First-principles data

At the HSE06 level, delta-AlO(OH) (Pmn2$_1$) shows a ΔE$_f$ of -2.36 eV atom⁻¹. Experimentally, Al2O3(H2O) (boehmite, Cmcm) has a formation enthalpy of -1974.8 kJ/mol (298 K).

According to r²SCAN+rVV10, cubic AgSbS$_2$ (Fd$\bar{3}$m) has a ρ$_{calc}$ of 5.82 g cm⁻³, a ΔE vs. competing phases of 48 meV per atom and a cohesive energy of 3.24 eV atom⁻¹. When AgSbS2 (miargyrite, C2/c) is measured, the density is 5.36 g/cm³.

At the HSE06 level, orthorhombic Cs$_2$P$_3$ (Fmmm) shows a calculated electronic band gap of 1.37 eV.

At the r²SCAN+D4 level, orthorhombic IClF$_2$ (Pnma) shows a ρ$_{calc}$ of 3.58 g cm⁻³ and a ΔE vs. competing phases of 98 meV per atom.

At the r²SCAN+rVV10 level, orthorhombic KTlPb (Imma) shows a net magnetic moment μ of 0.00 μ_B/atom.

According to r2SCAN, monoclinic FeGeSe$_2$ (Pc) has an effective mass of electrons of 3.12 m_e.

According to HSE06, monoclinic Ba$_2$(O$_2$)F$_2$ (C2/m) has a calculated minimum direct energy gap of 5.06 eV.

At the r²SCAN+D4 level, rhombohedral Y$_2$CI$_2$ (R$\bar{3}$m) shows a minimum splitting between the top two valence bands near the VBM of 0.00 eV, an effective hole mass m$_h$* along the direction of smallest mass of 0.55 m_e, a highest hole effective mass in any crystal direction of 5.42 m_e, a splitting between the top two valence bands at the VBM of 0.00 eV and an average in-plane electron effective mass of 0.38 m_e.

According to r2SCAN, monoclinic CsHBr$_4$ (C2/m) has a ΔE$_f$ of -0.82 eV atom⁻¹.

According to r2SCAN, rhombohedral RbCdScTe$_3$ (R3m) has a low-frequency dielectric constant of 12.8.

According to r²SCAN+rVV10, AlGeS3 (R-3) has a cell volume per atom of 19.8 Å^3/atom.

According to r²SCAN+rVV10, tetragonal CaMgGe (P4/nmm) has a net magnetic moment μ of 0.00 μ_B/atom.